Computed values

When C2N2O6S2 (space group #15) (at p = 3 GPa) is calculated with HSE06+D3(BJ) (remark: doubtful), the hole mass (harmonic mean over directions) is 6.370 m_e.